Relaxed structures from a DFT study of these cases:
- Zn in place of one Ru atom in the top plane of the Al/Ru-terminated RuAl(110) surface
- Zn in place of one Ru atom 2.1 Å below the Al/Ru-terminated RuAl(110) surface
- Zn in place of one Ru atom 4.2 Å below the Al/Ru-terminated RuAl(110) surface

They can include metastable forms, forms that only their symmetry keeps from distorting, and reference structures, such as a clean host or a free molecule. Many lattices were held, and may come from another functional. Learned potentials proposed many of the starting structures, and made any amorphous part.

A slab (36 Al, 35 Ru and 1 Zn atoms), relaxed in rev-vdW-DF2 with the first 24 atoms held:
72
Lattice="8.9748 0 0 -2.9916 8.4615 0 0 0 24.1" pbc="T T F"
Ru 4.487 0 5.5
Al 1.994 0.705 5.5
Ru -0.499 1.41 5.5
Al 5.983 2.115 5.5
Ru 3.49 2.821 5.5
Al 0.997 3.526 5.5
Ru -1.496 4.231 5.5
Al 4.986 4.936 5.5
Ru 2.493 5.641 5.5
Al 0 6.346 5.5
Ru -2.493 7.051 5.5
Al 3.989 7.756 5.5
Al 0 0 7.615
Ru 6.482 0.705 7.615
Al 3.989 1.41 7.615
Ru 1.496 2.115 7.615
Al -0.997 2.821 7.615
Ru 5.485 3.526 7.615
Al 2.992 4.231 7.615
Ru 0.499 4.936 7.615
Al -1.994 5.641 7.615
Ru 4.487 6.346 7.615
Al 1.994 7.051 7.615
Ru -0.499 7.756 7.615
Al 1.995 0.705 9.703
Ru -0.497 1.414 9.722
Al 5.982 2.117 9.708
Ru 3.491 2.822 9.721
Al 0.999 3.53 9.724
Ru -1.496 4.229 9.719
Al 4.986 4.936 9.707
Ru 2.493 5.643 9.719
Al -0.001 6.342 9.724
Ru 6.481 7.051 9.722
Al 3.99 7.755 9.708
Ru 1.495 8.458 9.721
Ru 6.482 0.705 11.812
Al 3.997 1.416 11.84
Ru 1.501 2.095 11.833
Al -0.995 2.823 11.839
Ru 5.482 3.532 11.815
Al 2.987 4.226 11.84
Al -1.989 5.646 11.84
Ru 4.491 6.34 11.815
Al 1.993 7.049 11.839
Ru -0.503 7.777 11.833
Al 5.976 8.456 11.84
Ru 0.499 4.936 11.859
Ru -0.499 1.416 13.933
Al 5.98 2.107 13.91
Ru 3.493 2.826 13.937
Al 1.014 3.494 13.909
Al 4.987 4.936 13.939
Al -0.015 6.378 13.909
Ru 6.48 7.046 13.937
Al 3.993 7.765 13.911
Ru 1.497 8.456 13.933
Al 1.995 0.705 13.995
Ru -1.484 4.233 13.97
Ru 2.483 5.638 13.969
Ru 6.483 0.705 16.022
Al 7.955 2.759 16.048
Ru 5.501 3.477 16.022
Ru 4.473 6.394 16.023
Al 2.019 7.112 16.047
Al 0.039 0.03 16.054
Al 3.952 1.38 16.054
Ru 1.478 2.215 16.072
Al 3.087 4.228 16.057
Al 6.886 5.643 16.057
Ru -0.479 7.656 16.071
Zn 0.499 4.936 16.235

A slab (36 Al, 35 Ru and 1 Zn atoms), relaxed in rev-vdW-DF2 with the first 24 atoms held:
72
Lattice="8.9748 0 0 -2.9916 8.4615 0 0 0 24.1" pbc="T T F"
Ru 4.487 0 5.5
Al 1.994 0.705 5.5
Ru -0.499 1.41 5.5
Al 5.983 2.115 5.5
Ru 3.49 2.821 5.5
Al 0.997 3.526 5.5
Ru -1.496 4.231 5.5
Al 4.986 4.936 5.5
Ru 2.493 5.641 5.5
Al 0 6.346 5.5
Ru -2.493 7.051 5.5
Al 3.989 7.756 5.5
Al 0 0 7.615
Ru 6.482 0.705 7.615
Al 3.989 1.41 7.615
Ru 1.496 2.115 7.615
Al -0.997 2.821 7.615
Ru 5.485 3.526 7.615
Al 2.992 4.231 7.615
Ru 0.499 4.936 7.615
Al -1.994 5.641 7.615
Ru 4.487 6.346 7.615
Al 1.994 7.051 7.615
Ru -0.499 7.756 7.615
Ru 4.483 0.02 9.707
Al 1.985 0.699 9.716
Ru -0.499 1.41 9.723
Al 5.993 2.121 9.716
Ru 3.495 2.801 9.707
Al 0.999 3.527 9.713
Ru -1.491 4.234 9.724
Al 4.985 4.934 9.712
Ru 2.493 5.641 9.723
Al 0.001 6.348 9.712
Ru 6.477 7.049 9.724
Al 3.987 7.755 9.713
Al -0.001 0 11.845
Ru 6.484 0.7 11.835
Ru 1.494 2.12 11.835
Al -0.996 2.82 11.844
Ru 5.483 3.53 11.83
Al 3.007 4.19 11.775
Al -1.994 5.642 11.847
Al 1.979 7.092 11.775
Ru -0.496 7.752 11.83
Al 3.989 1.41 11.865
Ru 0.525 4.944 11.856
Ru 4.461 6.338 11.857
Al 2.008 0.699 13.925
Al 5.971 2.121 13.924
Ru 3.468 2.887 13.947
Al 0.975 3.463 13.948
Al 5.07 4.9 13.938
Al -0.082 6.383 13.938
Al 4.013 7.82 13.949
Ru 1.52 8.396 13.948
Ru -0.498 1.411 13.966
Ru -1.457 4.23 13.951
Zn 2.494 5.642 14.023
Ru 6.445 7.052 13.951
Ru 6.496 0.783 16.042
Al 3.989 1.41 16.028
Ru 1.484 2.04 16.042
Ru 5.514 3.499 16.049
Ru 0.616 5.003 15.967
Ru 4.375 6.281 15.967
Al -0.93 2.897 16.094
Al -1.993 5.641 16.071
Ru -0.525 7.782 16.05
Al 5.92 8.388 16.094
Al 3.013 4.092 16.225
Al 1.977 7.192 16.226

A slab (36 Al, 35 Ru and 1 Zn atoms), relaxed in rev-vdW-DF2 with the first 24 atoms held:
72
Lattice="8.9748 0 0 -2.9916 8.4615 0 0 0 24.1" pbc="T T F"
Ru 4.487 0 5.5
Al 1.994 0.705 5.5
Ru -0.499 1.41 5.5
Al 5.983 2.115 5.5
Ru 3.49 2.821 5.5
Al 0.997 3.526 5.5
Ru -1.496 4.231 5.5
Al 4.986 4.936 5.5
Ru 2.493 5.641 5.5
Al 0 6.346 5.5
Ru -2.493 7.051 5.5
Al 3.989 7.756 5.5
Al 0 0 7.615
Ru 6.482 0.705 7.615
Al 3.989 1.41 7.615
Ru 1.496 2.115 7.615
Al -0.997 2.821 7.615
Ru 5.485 3.526 7.615
Al 2.992 4.231 7.615
Ru 0.499 4.936 7.615
Al -1.994 5.641 7.615
Ru 4.487 6.346 7.615
Al 1.994 7.051 7.615
Ru -0.499 7.756 7.615
Al 1.994 0.705 9.717
Al 5.969 2.156 9.656
Ru 3.493 2.821 9.723
Al 0.996 3.524 9.711
Ru 7.478 4.229 9.725
Al 4.986 4.936 9.732
Ru 2.494 5.643 9.725
Al 0.001 6.348 9.711
Ru 6.479 7.051 9.723
Al 4.003 7.715 9.655
Ru 4.522 0.013 9.759
Ru 8.442 1.398 9.76
Al 3.893 1.442 11.843
Ru 1.465 2.126 11.835
Al -0.966 2.893 11.847
Ru 5.5 3.472 11.848
Al 3.001 4.232 11.846
Ru 0.499 4.936 11.844
Al 6.972 5.64 11.845
Ru 4.472 6.4 11.848
Al 1.963 6.979 11.847
Ru -0.468 7.746 11.835
Al -2.896 8.43 11.842
Zn 6.482 0.705 11.876
Ru 4.547 0.025 13.897
Al 1.994 0.705 13.937
Ru 8.418 1.386 13.896
Al 5.962 2.184 14.046
Ru 3.487 2.822 13.953
Al 0.988 3.51 13.951
Ru -1.493 4.238 13.955
Al 4.986 4.936 13.953
Ru 2.49 5.634 13.955
Al 0.009 6.363 13.951
Ru -2.49 7.051 13.952
Al 4.01 7.688 14.045
Ru 1.492 2.104 16.039
Ru 0.498 4.936 16.044
Ru -0.495 7.769 16.039
Ru 6.483 0.705 16.06
Al 3.995 1.414 16.055
Al -0.993 2.812 16.053
Ru 5.483 3.559 16.092
Al 2.976 4.214 16.07
Al -1.979 5.658 16.07
Ru 4.489 6.314 16.092
Al 1.99 7.06 16.054
Al 5.978 8.458 16.055
